DFT results

Calculations on a recoil event initiated on the gallium sublattice of cubic GaP in F-43m, No. 216 (primary knock-on atom with 4 bonds to P, directed along [-1 0.15 0.55], 46° from head-on with a bonded neighbor, aimed 1.1 Å wide of the P atom 4.4 Å ahead, 144-atom system at 0 K) with r2SCAN molecular dynamics (remark: not checked against measurements; may depend on the cell's size, as an interstitial ended nearer an image of its vacancy; from the kinematics of one head-on collision with a free atom) yield a lowest Xe ion impact energy that can deliver the threshold recoil for any residual damage of 28.7 eV and an E_min of electrons to transfer Ed (any surviving defect) of 540 keV.

With ωB97X-D3(BJ), we obtain for gaseous MgCl(NiPr2) (name: chloro(diisopropylamido)magnesium) a zero-point energy EZP of 5.334 eV.